Relaxed structures from a DFT study of CF2 adsorbed on a free monolayer of MoSe2

They can include metastable forms and reference structures, such as a clean host or a free molecule. Learned potentials proposed many of the starting structures, and made any amorphous part.

A slab (CF2Mo16Se32), relaxed in r2SCAN+rVV10 with the first atom held:
51
Lattice="13.2216 0 0 -6.6108 11.4502 0 0 0 20" pbc="T T F"
Se 1.653 0.954 5
Se 4.956 0.954 4.997
Se 8.262 0.953 4.997
Se 11.567 0.954 4.996
Se -0.002 3.817 4.996
Se 3.305 3.814 4.997
Se 6.609 3.816 4.997
Se 9.915 3.816 4.997
Se -1.654 6.678 4.997
Se 1.652 6.678 4.997
Se 4.957 6.678 4.997
Se 8.262 6.678 4.997
Se -3.306 9.54 4.996
Se -0.001 9.541 4.997
Se 3.304 9.541 4.997
Se 6.609 9.54 4.996
Mo -0.005 1.91 6.652
Mo 3.308 1.909 6.658
Mo 6.609 1.907 6.653
Mo 9.914 1.907 6.653
Mo -1.654 4.77 6.653
Mo 1.652 4.769 6.652
Mo 4.956 4.77 6.653
Mo 8.262 4.77 6.653
Mo -3.306 7.632 6.653
Mo -0.001 7.633 6.653
Mo 3.304 7.633 6.653
Mo 6.609 7.632 6.654
Mo -4.959 10.491 6.652
Mo -1.654 10.496 6.652
Mo 1.652 10.495 6.653
Mo 4.958 10.495 6.653
Se 1.65 0.953 8.3
Se 4.959 0.953 8.313
Se 8.261 0.953 8.31
Se 11.566 0.954 8.31
Se -0.002 3.818 8.311
Se 3.305 3.818 8.313
Se 6.609 3.815 8.31
Se 9.915 3.816 8.31
Se -1.654 6.678 8.31
Se 1.652 6.678 8.309
Se 4.956 6.678 8.31
Se 8.262 6.678 8.31
Se -3.305 9.54 8.311
Se -0.002 9.541 8.309
Se 3.304 9.541 8.309
Se 6.609 9.54 8.31
C 2.667 1.57 11.079
F 1.633 2.224 11.544
F 2.576 0.382 11.62

A slab (CF2Mo16Se32), relaxed in r2SCAN+rVV10 with the first atom held:
51
Lattice="13.2216 0 0 -6.6108 11.4502 0 0 0 20" pbc="T T F"
Se 1.653 0.954 5
Se 4.957 0.953 4.999
Se 8.263 0.952 4.998
Se 11.569 0.953 4.998
Se 0.001 3.814 4.997
Se 3.304 3.814 4.996
Se 6.611 3.813 4.996
Se 9.916 3.813 4.996
Se -1.652 6.677 4.995
Se 1.653 6.676 4.998
Se 4.957 6.677 4.995
Se 8.264 6.676 4.995
Se -3.304 9.539 4.994
Se 0 9.54 4.998
Se 3.305 9.54 4.997
Se 6.609 9.539 4.994
Mo 4.958 4.769 6.65
Mo -4.958 10.488 6.648
Mo -0.002 1.909 6.657
Mo 3.308 1.91 6.657
Mo 6.611 1.906 6.655
Mo 9.916 1.906 6.654
Mo -1.653 4.769 6.651
Mo 1.653 4.768 6.655
Mo 8.264 4.768 6.652
Mo -3.305 7.63 6.651
Mo 0 7.631 6.653
Mo 3.306 7.631 6.653
Mo 6.61 7.63 6.651
Mo -1.654 10.494 6.654
Mo 1.653 10.494 6.654
Mo 4.959 10.494 6.653
Se 1.653 0.948 8.3
Se 4.959 0.952 8.313
Se 8.264 0.952 8.311
Se 11.567 0.951 8.312
Se -0.003 3.819 8.311
Se 3.309 3.819 8.312
Se 6.61 3.816 8.309
Se 9.916 3.816 8.309
Se -1.653 6.676 8.308
Se 1.653 6.677 8.31
Se 4.958 6.676 8.308
Se 8.263 6.676 8.307
Se -3.306 9.537 8.309
Se -0.001 9.539 8.31
Se 3.306 9.539 8.31
Se 6.611 9.537 8.308
C 1.516 2.095 11.13
F 0.268 1.783 11.375
F 2.212 1.178 11.75
